formula & symmetry & case & functional & remark & quadrupole coupling eQVzz/h of ⁴⁷Ti [MHz] \\
\hline
anatase titanium dioxide & I4_1/amd & Fe(Ti) center, charge +2, spin 2, about Cs symmetry, nucleus: Ti with 6 O at 1.89 to 2.03 Å, 3.02 Å from the atom with the most spin & DD-PBE0 on HSE06 geometries & not checked against measurements; a lower, rearranged state exists; the sign means little, as η is near 1 & -8.11 \\